r2SCAN meta-GGA predicts that TcPt4 (R-3m) has a computed band gap of 0.0 eV.

HSE06 hybrid DFT gives Hg3W10Si16 (I4/mmm, tetragonal) a computed band gap of 0.0 eV.

HSE06 hybrid DFT gives Ir2SrO6 (P-31m, trigonal) a computed band gap of 1.4 eV.

HSE06 hybrid DFT predicts that GaZn2AgTe4 (I-42m, tetragonal) has a computed band gap of 1.7 eV.